HfO2: monoclinic HfO2 with 2 F and 1 Ti added, and 1 Hf and 1 O removed, structure 080b5b
functional: r2SCAN
total energy change from the initial state: -1.11 eV

+1.5%-strained Al36Ga12N48 containing Sn as an impurity
functional: HSE (32% exact exchange)
mixing energy with respect to the strain-free binaries: 9 meV per cation